Calculated properties

According to r²SCAN, Ba$_2$Sr$_2$SiGeS$_8$ [Pm, #6] has a CBM effective mass of 0.84 mₑ.
At the LDA level, XeC$_2$O$_4$F$_2$ [C2/m, #12] shows a CBM effective mass of 2.35 mₑ.
At the r²SCAN level, kyanite (Al$_2$SiO$_5$) [P-1, #2] shows a CBM effective mass of 0.42 mₑ.
At the r²SCAN level, Mg3ZnTi2Si2O12 [P1] (on the lattice of Mg3ZnGe2Si2O12) (remark: doubtful) shows a CBM effective mass of 3.74 mₑ.
According to PBEsol, Mg2GaAl3O8 [R3m] (+2.4% biaxial strain in the (10-10) plane, other dimensions held) has a CBM effective mass of 0.32 mₑ.
At the LDA level, C$_{28}$H$_{12}$F$_4$N$_4$O$_2$S$_2$ [P-1, #2] (under 1 GPa) (remark: doubtful: the gap is so narrow that the bands may be inverted) shows a CBM effective mass of 1.71 mₑ.
At the r²SCAN level, sodium silver hafnium telluride (NaAg$_3$HfTe$_4$) [P-43m, #215] shows a CBM effective mass of 2.51 mₑ.
At the r²SCAN+D3(BJ) level, ZrSn$_2$S$_4$Se$_2$ [C2/m, #12] shows a CBM effective mass of 0.83 mₑ.
At the rev-vdW-DF2 level, 1T-tin diselenide (+1.5% biaxial strain in (10-10), no Poisson relaxation) shows a CBM effective mass of 0.29 mₑ. Measurements on unstrained SnSe2 (trigonal, P-3m1) find an electron mass of 0.4 m_e.
At the r²SCAN level, Ga$_4$AlSb$_2$As$_3$ [Imm2, #44] shows a CBM effective mass of 0.05 mₑ.
According to r²SCAN+D3(BJ), C$_{26}$H$_8$F$_4$N$_4$S$_2$ [P2$_1$/c, #14] (under 0.5 GPa) (remark: doubtful) has a CBM effective mass of 1.70 mₑ.
At the r²SCAN level, cesium sodium hafnium selenide (Cs$_2$Na$_2$HfSe$_4$) [C222, #21] shows a CBM effective mass of 0.50 mₑ.
According to PBEsol, Ag2ZnSiS4 [I-4] (-4.5% biaxial strain in the (001) plane) has a CBM effective mass of 0.19 mₑ.
According to r²SCAN, intermetallic Rb$_2$AuBi [Cmcm, #63] has a CBM effective mass of 0.23 mₑ.
At the HSE06 level, scandium titanium vanadium oxide (Sc$_2$TiVO$_6$) [R3, #146] (remark: not the ground state; doubtful) shows a CBM effective mass of 2.93 mₑ.
According to rVV10, beta-O [R-3m] (+1% biaxial strain in the (0001) plane) has a CBM effective mass of 3.05 mₑ.